{"formula": "SnIrSc", "sg": "P6̄2m", "xc": "PBEsol", "average volume per atom [A^3/atom]": 18.4}